{"compound": "Sn₂Ir₃Ti₃Li₃Si", "space_group": "Imm2", "method": "AM05", "energy of mixing from LiTiIrSn and LiTiIrSi in the F-43m structure [meV/atom]": 7.438}
{"compound": "PdCoNbSi₂", "space_group": "I4̄m2", "method": "r2SCAN", "energy of formation [eV/atom]": -0.43}